First-principles data

Within one-shot HSE06 on r2SCAN+rVV10 orbitals and geometries, a freestanding (111)-oriented monoclinic ZrO₂ (P21/c) thin film with a thickness of 8 cation layers (with 4 H2O taken up on each face per 49 Å² cell) (remark: this method missed its lab check; sensitive to the arrangement of H; the k-mesh can miss a band edge) is found to have an ionization energy from the bulk VBM averaged over both surfaces of 7.14 eV.
Within HSE06 on r2SCAN+rVV10 geometries, a freestanding (011)-oriented monoclinic HfO₂ (P21/c) thin film with a thickness of 5 cation layers (bare) (remark: not checked against measurements; the k-mesh can miss a band edge) is found to have an ionisation energy on the higher-vacuum-level side of 7.29 eV, an ionisation energy on the lower-vacuum-level side of 6.67 eV, an electron affinity Eea of the termination with the higher vacuum energy of 2.28 eV, an E_vac − E_CBM on the side where the vacuum level is lower of 1.66 eV and a computed energy gap (counting any surface states) of 5.01 eV.
Within r2SCAN+rVV10, an unsupported 5-cation-layer (111) slab cleaved from ferroelectric o-Hf₀.₅Zr₀.₅O₂ (Pca21) (polar axis c, Hf and Zr in alternate planes, at -1.5% biaxial strain, with 1 × (OH⁻ added on the positive face and H⁺ added on the negative face) per 44 Å² cell) (remark: not checked against measurements; sensitive to the arrangement of H; the k-mesh can miss a band edge) is found to have an ionization energy at the positive polar face of 6.61 eV, an ionization energy of the negative polar surface of 6.20 eV, an electron affinity of the positive polar surface of 2.35 eV, an E_vac − E_CBM at the negative polar face of 1.94 eV and a computed energy gap (counting any surface states) of 4.26 eV.